{"compound": "CaCoTi(PO4)3", "space_group": "R3c, No. 161", "method": "r2SCAN", "D_calc [g/cm³]": 3.14, "decomposition energy (negative if stable) [meV/atom]": 25, "cohesive energy (E_coh) [eV atom⁻¹]": 5.67}
{"compound": "wurtz-stannite Cu2CdSiSe4", "method": "r2SCAN", "magnetization M [Bohr magnetons per atom]": 0.00}
{"compound": "Dy3Sb2Se", "space_group": "Immm, No. 71", "system": "(010) facet", "method": "r2SCAN", "remark": "on (010), next to Dy", "DFT-r2SCAN reaction barrier for H2 dissociation from the adsorbed molecular precursor [eV]": 1.29, "DFT-r2SCAN reaction barrier for H2 dissociation starting from the free molecule and clean surface [eV]": 1.08, "r2SCAN dissociative adsorption energy of H2 (adjacent fragments) [eV]": 0.54, "r2SCAN TS energy for H2 dissociation relative to the gas-phase molecule and clean surface [eV]": 1.08}
{"compound": "Nb2Se (niobium selenide)", "space_group": "C2/m, No. 12", "method": "r²SCAN+rVV10", "ΔEf [eV atom⁻¹]": -0.64}
{"compound": "ZrRuSi", "space_group": "P-62m", "system": "(11-21) surface", "method": "r2SCAN", "surface energy σ [J m⁻²]": 2.08}
{"compound": "Zr5Sn3O (zirconium tin oxide)", "space_group": "P6_3/mcm, No. 193", "system": "(10-12) facet", "method": "PBEsol", "surface energy σ [J m⁻²]": 1.56}
{"compound": "Bi7Al16AsSe32", "space_group": "I4", "method": "HSEsol", "calculated energy band gap [eV]": 2.83}
{"compound": "intermetallic CaAu4Sn12", "space_group": "Im-3, No. 204", "system": "neutral v_Sn, tin-rich environment", "method": "r2SCAN", "E_f [eV]": 1.38}
{"compound": "CuHg2AlTe4 (copper mercury aluminum telluride)", "space_group": "Pmn2_1, No. 31", "method": "a search for surface states (r²SCAN)", "remark": "may differ on a face or cut of like energy; a narrow gap among heavy atoms, without spin-orbit coupling", "calculated extent of unoccupied surface states into the band gap [eV]": 0.00, "calculated energy by which filled surface states extend into the bandgap [eV]": 0.00, "calculated combined extension of occupied and unoccupied surface states into the gap [eV]": 0.00}
{"compound": "Tl3YS3 (thallium yttrium sulfide)", "space_group": "P2_1/m, No. 11", "system": "(001) facet", "method": "HSE06, as a correction to r²SCAN", "electron affinity χ calculated with HSE06 [eV]": 2.96, "HSE06 ionisation potential (IP) for the lowest-energy facet [eV]": 4.84}
{"compound": "Y6TeO12", "space_group": "R-3", "method": "r2SCAN", "donor level depth EC − ED (hydrogenic model) [meV]": 98.3, "aB* of a hydrogen-like donor [Å]": 5.38, "effective static dielectric constant seen by a point charge": 14.0}
{"compound": "intermetallic Y2Cu2Sn", "space_group": "P4/mbm, No. 127", "method": "r2SCAN", "cell volume per atom [Å³/atom]": 21.0}